Crystal	Symmetry	System	Method	Remark	net p-electron spin within the atom's projector augmented-wave sphere [electrons]
β-Ga2O3	C2/m	Ag on Ga's site, charge +1, spin 1/2, on the Ga site with 6 O at a mean 2.00 Å, about C1 symmetry, nucleus: O with 2 Ga at 1.85 to 1.95 Å and 1 Ag at 2.15 Å, with the most spin	HSE06	-	0.300
baddeleyite-type hafnium dioxide	-	complex of Zr replacing Hf and C replacing O, charge -1, spin 1/2, on the O site with 4 Hf at a mean 2.20 Å, about C1 symmetry, nucleus: O with 3 Hf at 2.12 to 2.28 Å and 1 Zr at 2.29 Å, 2.69 Å from the atom with the most spin	HSE06	this charge is never the stable one	0.023
monoclinic zirconium oxide	P21/c	complex of Ta replacing Zr and Ca replacing Zr, charge -2, spin 1/2, about C1 symmetry, nucleus: O with 1 Ta at 2.03 Å and 2 Zr at 2.08 to 2.14 Å, 2.03 Å from the atom with the most spin	HSE06	-	0.001
hexagonal La2O3	P-3m1	Fe on La's site, charge +3, spin 2, about C1 symmetry, nucleus: O with 1 Fe at 1.70 Å and 3 La at 2.65 to 2.94 Å, 1.7 Å from the atom with the most spin	HSE06	this charge is never the stable one; a lower, rearranged state exists	0.091
ordered Hf0.5Zr0.5O2	Pc	Ag replacing Hf, polar orthorhombic phase, Hf and Zr in alternate (001) planes, charge -2, spin 1/2, about C1 symmetry, nucleus: O with 1 Hf at 2.12 Å, 2 Zr at 2.14 to 2.21 Å and 1 Ag at 2.28 Å, 2.28 Å from the atom with the most spin	HSE06	-	0.080
theta-Al2O3	C2/m	F on O's site next to Hf on Al's site, charge -1, spin 1/2, on the O site with 3 Al at a mean 1.83 Å and the Al site with 6 O at a mean 1.93 Å, about C1 symmetry, nucleus: O with 3 Al at 1.76 to 1.81 Å, 3.26 Å from the atom with the most spin	HSE06	-	0.029
hexagonal gallium mononitride	-	complex of P replacing N and Cd replacing Ga, charge 0, spin 1/2, about Cs symmetry, nucleus: N with 3 Ga at 1.90 to 1.92 Å and 1 Cd at 2.13 Å, 3.46 Å from the atom with the most spin, mean of 3 alike	HSE06	-	0.050
indium gallium zinc oxide (InGaZnO4)	P2/m	O vacancy defect, Ga and Zn ordered in rows, charge +1, spin 1/2, on the O site with 3 In and 1 Zn at a mean 2.12 Å, about Cs symmetry, nucleus: O with 1 Zn at 2.03 Å and 3 In at 2.13 to 2.19 Å, 3.94 Å from the atom with the most spin	HSE06	this charge is never the stable one	0.047
wurtzite aluminium nitride	P63mc	complex of a N vacancy defect and S replacing N, charge -1, spin 1/2, about C1 symmetry, nucleus: N with 4 Al at 1.86 to 1.97 Å, 1.97 Å from the atom with the most spin	HSE06	-	0.031
MgO	Fm-3m	Sc on Mg's site next to a vacancy of Mg, charge 0, spin 1/2, about Cs symmetry, nucleus: O with 5 Mg at 2.14 to 2.22 Å, with the most spin	HSE06	HSE06, which gave the structure, may spread the hole too far	0.620
anatase titanium(IV) oxide	I41/amd	complex of N replacing O and N replacing O, charge -1, spin 1/2, about C1 symmetry, nucleus: N with 3 Ti at 1.87 to 1.92 Å, part of the defect, 2.7 Å from the atom with the most spin	HSE06	this charge is never the stable one	0.074